First-principles data

## gas-phase dissociative ionization e⁻ + SiH2(vinyl) → SiH2 + C2H3⁺ + 2 e⁻
CCSD(T)//ωB97X-D3(BJ) results
remark: not checked against measurements
thermochemical threshold at 0 K: 11.78 eV

## gas-phase dissociative ionization e⁻ + Ir(iPr-amd)(CO)2 → Ir(iPr-amd)(CO)⁺ + CO + 2 e⁻, iPr-amd: N,N'-diisopropylacetamidinato
B2GP-PLYP-D3(BJ)//ωB97X-D3(BJ) results
remark: not checked against measurements
thermochemical threshold at 0 K: 9.70 eV

## surface obtained by adding 1.4 Cl atoms per nm² to bare Cu(110), recoil ejection of Cl from the surface, Cl recoil perpendicular to and away from the surface, outermost site, 2 Cl–Cu surface bonds, cell area 0.72 nm², 0 K
r²SCAN molecular dynamics results
remark: this method missed its lab check on differences between elements' cohesive energies; the fragment may still share charge with the slab where its flight was stopped; from the kinematics of one elastic head-on hit from behind, so not a sputtering threshold
minimum incident He ion energy to reach the recoil threshold: 10.7 eV
minimum incident Ne ion energy to reach the recoil threshold: 4.20 eV
minimum incident Ar ion energy to reach the recoil threshold: 3.90 eV
minimum incident Kr ion energy to reach the recoil threshold: 4.65 eV
minimum incident Xe ion energy to reach the recoil threshold: 5.81 eV
knock-on threshold (incident electron energy): 59.4 keV

## V_O–N complex near the a-Al2O3/a-InGaZnO4 interface, 6.4 Å deep in a-InGaZnO4, measured from interface 1
HSE06 hybrid DFT results
remark: one site in one model
net spin moment, q = -1: 0.00 μB
minimum bond length at the N atom (N–Ga bond), charge state -1: 1.912 Å
IAO charge of the N atom, charge state -1: -1.12 e